DFT results

compound; system; functional; remark; result
otherwise H-covered Si(001)-2×1; reaction SiH3CH3(g) → SiH2CH3* + H* (dissociative adsorption) at the two atoms of one dimer (bare Si and bare Si), 2.36 nm² cell; HSE06-D3(BJ)//r2SCAN+rVV10; not checked against measurements; "adsorption energy prior to reaction, negative for binding -0.59 eV; reaction energy ΔE, separated reactants → product -2.53 eV"
α-cristobalite SiO₂(101) at a hydroxyl coverage of 4.9 nm⁻² (one OH per silanol Si); "reaction O-ZrCl3* + H → O-ZrCl2* + HCl (ligand's removal by a hydrogen atom; following O-H* + ZrCl4 → O-ZrCl3* + HCl; the grafted Zr is bonded to one O and one OH of the surface), cell area 1.63 nm²"; HSE06-D3(BJ)//r2SCAN+rVV10; "not checked against measurements; no other adsorption site was searched"; adsorption energy prior to reaction (negative values indicate binding) -0.02 eV
amorphous Si3N4 with 4.3 NH2 and 4.3 NH per nm²; "etch step (*N)2SiF2 + HF(g) → (*N)SiF3 + *NH (HF breaking the Si-N back bond; once the site has reacted with 1 HF), at the Si that starts bonded to F at 1.59, F at 1.61, N at 1.73 and N at 1.75 Å, whose 1.73 Å bond breaks, 1.16 nm² cell"; HSE06-D3(BJ)//r2SCAN+rVV10; "not checked against measurements; one patch of a glass that a learned potential made; one site of one small amorphous model; the surface is metastable, as it has a lower form"; pre-reaction adsorption energy (negative = favorable) -0.39 eV
Si(001)-(2×1):H; "reaction BCl3(g) + H* → BCl2* + HCl(g) (exchange with a surface group; the two bonds swap partners) at a surface Ge atom next to Si, 2.36 nm² supercell"; ωB97M-V//r2SCAN+rVV10 with a CCSD(T) cluster correction; not checked against measurements; "adsorption energy prior to reaction, negative for binding -0.31 eV; reaction energy after desorption of the gaseous product, relative to the separated reactants 0.41 eV; energy of reaction from isolated reactants to adsorbed products, before any product desorbs 0.23 eV; E_des of the gaseous product 0.18 eV"
GaAs(110), with one OH on each top Ga and one H on each top As; reaction O-H* + SiMe3(NMe2) → O-SiMe3* + HNMe2 (first ligand exchange), 1.35 nm² cell; r2SCAN+rVV10; not checked against measurements; "adsorption energy prior to reaction, negative for binding -0.75 eV; reaction energy after desorption of the gaseous product, relative to the separated reactants -0.99 eV; energy of reaction from isolated reactants to adsorbed products, before any product desorbs -1.43 eV; E_des of the gaseous product 0.44 eV"